zinc blende gallium monoarsenide, (110)-oriented surface, 22.0 Å film / AM05 / ionisation energy 4.77 eV [experiment: ionisation energy = 5.56 eV (single crystal, (110) face, cleaved surface, photoelectric yield)]